Simulation summary

Y2AuMg (Fm-3m), +2% biaxial strain in the (111) plane by DFT (r2SCAN) => lattice constant a 7.407 Å, density 6.529 g/cm³, mean distance to the nearest neighbour 3.128 Å, shortest distance from Au to its first shell of neighbours 3.117 Å, longest distance from Au to its first shell of neighbours 3.237 Å, strain normal to the (111) plane -1.225 %